| crystal | symmetry | theory | density [g/cm3] | E_hull (compound itself excluded from the hull) [meV/atom] | E_coh [eV atom⁻¹] |
|---|---|---|---|---|---|
| orthorhombic ZnCd2O3 | Imm2, No. 44 | r2SCAN+rVV10 | 6.48 | 100 | 3.48 |